First-principles data

Cd2Pd3O8 (C2/m) by r²SCAN+U -> shear modulus 44 GPa, Young's modulus 120 GPa
orthorhombic BaMg2S3 (barium magnesium sulfide) (#71) by HSE -> net moment 0.0 μB/atom
Cs3(CO3)F (R-3c) by Boltzmann equation in r²SCAN -> mean width of the phonons, as a share of their frequency, at 300 K by the Boltzmann equation in r2SCAN 77.91 %
trigonal Ho2O2Se (#164) by HSE -> density 8.67 g/cm³, energy above competing phases -83 meV/atom
orthorhombic K2AuSb (potassium gold antimonide) (#63) by r²SCAN -> net moment 0.0 μB/atom
rhombohedral Ag2MoCl6 (silver molybdenum chloride) (#148), (10-17) slab by r²SCAN+rVV10 -> surface energy 0.3 J/m2
tetragonal TiAuGa2 intermetallic (#123), (100) slab by r²SCAN -> surface energy 1.4 J/m2
trigonal HgBiP (mercury bismuth phosphide) (#156) by optB86b-vdW -> volume 26 Å³/atom